We ran DFT (PBE) on the ordered AlP0.4As0.6(11-20) surface in R3m (8.0 Å thin film) and found that its E_vac − E_CBM is 4.26 eV. When the PbHCl(11-20) surface in P63/mmc (3.9 Å thin film) is calculated with DFT (PBE), the E_vac − E_CBM is 3.67 eV. When the (001) surface of baddeleyite-type NbNO in P21/c (5.1 Å film) is calculated with DFT (PBE), the E_vac − E_CBM is 4.86 eV. When the SnGeSiN4(010) surface in P21/m (4.7 Å thin film) is calculated with DFT (PBE), the E_vac − E_CBM is 5.71 eV.